* the Cu adatom on fcc Cu(110), in a larger cell of 160 sites, ideal cut: DFT-PBEsol (remark: not checked against measurements) formation energy, with the bulk as the reference state 0.31 eV
* molecular N2 interstitial defect in amorphous InGaO (In/Ga = 1/2), at a site beside a void where it rests at charge 0 as an N2 molecule, with N bonded to In at 2.55 Å, and N bonded to Ga at 2.12 Å, Fermi level at the conduction band minimum, against N2 gas: DFT-HSE06 (remark: a learned potential made the glass; not checked against measurements; without dispersion; one site in one model) energy of formation for charge state 0 2.26 eV
* interstitial F in amorphous In-Ga-Zn oxide (In:Ga:Zn = 1:4:1), at a site where it rests at charge -1 as a fluoride ion, with F bonded to Ga at 2.06 Å, In at 2.14 Å, Fermi level at the conduction band minimum, against ½F2: DFT-r2SCAN (remark: a learned potential made the glass; not checked against measurements; one site in one model) energy of formation for charge state -1 -3.32 eV
* SiHCl2 adsorbate on PtSi(011) with Si termination, indexed with axes b < a < c: RPBE//rev-vdW-DF2 (remark: the same calculation in rev-vdW-DF2 missed its lab check) formation energy (gas-phase references: HCl, SiH4, H2) -1.92 eV
* TaNF2 adsorbed on N-terminated ε-TaN(10-11): RPBE//rev-vdW-DF2 (remark: the same calculation in rev-vdW-DF2 missed its lab check) E_form using solid Ta and HF, NH3 and H2 gases as references -4.35 eV
* SiH2OH adsorbed on the Si-terminated Mo5Si3(110) surface: RPBE//rev-vdW-DF2 (remark: the same calculation in rev-vdW-DF2 missed its lab check) formation energy (gas-phase references: H2O, SiH4, H2) -1.43 eV
* V_O containing one H in amorphous In_2Ga_3Zn_1O_x, mean over sites, Fermi level at the conduction band minimum, against ½O2 and ½H2: DFT-HSE06 (remark: a learned potential made the glass; not checked against measurements; some of its traps are shallow in r2SCAN, and may ionise in a larger cell) energy of formation for charge state -1 4.45 eV
* F on O's site in amorphous In-Ga-Zn oxide (In:Ga:Zn = 1:1:4), at an O site originally bonded to Zn at 1.91 Å, Zn at 1.95 Å, Zn at 1.96 Å, In at 2.18 Å, Fermi level at the conduction band minimum, against ½F2 and ½O2: HSE06 (relaxed in HSE06) (remark: a learned potential made the glass; not checked against measurements; one site in one model; includes a lasting rearrangement of the glass) energy of formation for charge state -1 1.09 eV
* Al(acac)I adsorbed on Al/Sc-terminated Al3Sc(111), acac: acetylacetonate: optB88-vdW//rev-vdW-DF2 (remark: the same calculation in rev-vdW-DF2 missed its lab check; some starts fell apart, so it may be short-lived) formation energy relative to Al(s), CH4(g), H2O(g), HI(g) and H2(g) 0.52 eV
* SiBr adsorbed on Si-terminated HfSi(210) (axes b < c < a): RPBE//rev-vdW-DF2 (remark: the same calculation in rev-vdW-DF2 missed its lab check; some starts fell apart, so it may be short-lived) formation energy (gas-phase references: SiH4, HBr, H2) -0.83 eV
* CHNH adsorbate on IrSi(011) with Si termination, indexed with axes b < a < c: RPBE//rev-vdW-DF2 (remark: the same calculation in rev-vdW-DF2 missed its lab check) formation energy (gas-phase references: CH4, NH3, H2) 1.55 eV
* cyclo[CH2CH2CHCHCH]* on Al/Co-terminated CoAl(110): RPBE//rev-vdW-DF2 (remark: the same calculation in rev-vdW-DF2 missed its lab check) formation energy (reference species: CH4(g), H2(g)) 5.73 eV